MACE-MPA-0 (machine-learned potential) gives HfTiC (R3m) a formation energy of -0.66 eV/atom.